First-principles data

## Nd₃CuGeS₇(11-20) slab in P6₃, terminated by a half layer of Cu₂Ge₂S₂, with 2 S beneath, from the bulk band edges
r²SCAN results
remark: 4f levels left out
CBM depth below vacuum: 3.8 eV